{"compound": "BiSbTe3", "space_group": "No. 160", "method": "PBE+D3(BJ)", "remark": "doubtful: the gap is so narrow that the bands may be crossed or inverted", "theoretical minimum direct band gap [eV]": 0.102}